Computed values

Li2Ag2SnTe4 (Ccce) | r2SCAN meta-GGA | mass per unit volume 5.18 g cm⁻³ | energy above the convex hull of competing phases 35 meV atom⁻¹ | crystal binding energy relative to isolated atoms 2.83 eV atom⁻¹
(As4S4)(NH3)2 (C2) | r2SCAN+D4 | mass per unit volume 2.61 g cm⁻³ | energy above the convex hull of competing phases 26 meV atom⁻¹
Ag3AsO4 (I-42m, no. 121) | r2SCAN+rVV10 | mass per unit volume 6.35 g cm⁻³ | energy above the convex hull of competing phases 51 meV atom⁻¹ | crystal binding energy relative to isolated atoms 3.72 eV atom⁻¹; vs lab value: Ag3AsO4 (P-43n): density 6.657 g/cm³ (298 K)
double perovskite Sr2AlTaO6 (Fm-3m) | DFT (PBE) | mass per unit volume 6.57 g cm⁻³ | crystal binding energy relative to isolated atoms 6.41 eV atom⁻¹